Calculations on the (001) surface of ScCo2Si2 (I4/mmm) (sites: 1) with RPA, on RPBE's structures yield an E$_{ads}$(Cl) from the RPA of -2.01 eV, an E$_{ads}$^RPA(OH) of -1.21 eV and an atomic chlorine adsorption energy minus OH adsorption energy within the random-phase approximation (RPA) of -0.80 eV.

Calculations on the Ti$_{6}$GaGe(0001) surface (P$\bar{6}$m2) (sites: 1) with RPA, on RPBE's structures yield an E$_{ads}$(Cl) from the RPA of -2.91 eV and an atomic chlorine adsorption energy minus OH adsorption energy within the random-phase approximation (RPA) of -0.18 eV.